Calculated properties

ordered ZnSe0.25S0.75 (P-43m) by GGA-PBEsol => highest zone-center phonon frequency of the computed cell 312.1 cm^-1, E_mix (ref. ZnS and ZnSe, both F-43m) 7.583 meV/atom
ordered ZnTe0.25S0.75 (P-43m) by GGA-PBEsol => highest zone-center phonon frequency of the computed cell 290.6 cm^-1, E_mix (ref. ZnTe and ZnS, both F-43m) 51.61 meV/atom
AlScLa2O6 (R-3) by GGA-PBEsol => highest zone-center phonon frequency of the computed cell 720.0 cm^-1
ordered InAs0.25P0.75 (P-43m) by GGA-PBE => highest zone-center phonon frequency of the computed cell 296.7 cm^-1, E_mix (ref. InP and InAs, both F-43m) 5.574 meV/atom
SnTiHf2O8 (Cm) by MACE-MPA-0 (machine-learned potential) => highest zone-center phonon frequency of the computed cell 709.4 cm^-1, E_mix (ref. HfTiO4 and HfSnO4, both C2/m) 13.55 meV/atom
Ba2SrCaZr4O12 (I4/mmm) by rigid-ion Morse (force field) => highest zone-center phonon frequency of the computed cell 967.4 cm^-1
ordered Zn0.5Cd0.5Te (P-4m2) by DFT-LDA => highest zone-center phonon frequency of the computed cell 175.6 cm^-1, E_mix (ref. CdTe and ZnTe, both F-43m) 10.57 meV/atom
3C-SiC (F-43m) by PET-OMAD-S (machine-learned potential) => highest zone-center phonon frequency of the computed cell 812.4 cm^-1, mixing energy relative to C and Si in the Fd-3m structure -273.6 meV/atom
ordered Al0.5Ga0.5P (P-4m2) by GFN1-xTB (tight binding) => highest zone-center phonon frequency of the computed cell 381.9 cm^-1
Al2ScYN4 (Pmmm) by PET-OMAD-S (machine-learned potential) => highest zone-center phonon frequency of the computed cell 723.2 cm^-1
B1 lead selenide by SevenNet-0 (machine-learned potential) => highest zone-center phonon frequency of the computed cell 47.88 cm^-1
CaMg3F8 (Pm-3m) by GGA-PBEsol => highest zone-center phonon frequency of the computed cell 473.2 cm^-1
NbZr3Pb2Ba2O12 (I4mm) by MACE-MPA-0 (machine-learned potential) => highest zone-center phonon frequency of the computed cell 726.7 cm^-1
ordered MgSn0.5Ge0.5O2 (Pm) by SevenNet-l3i5 (machine-learned potential) => highest zone-center phonon frequency of the computed cell 559.8 cm^-1
ordered PbZr0.5Ti0.5O3 (I4mm) by GGA-PBE => highest zone-center phonon frequency of the computed cell 774.0 cm^-1
Ge2Bi2SeSTe3 (Cm) by SevenNet-0 (machine-learned potential) => highest zone-center phonon frequency of the computed cell 237.7 cm^-1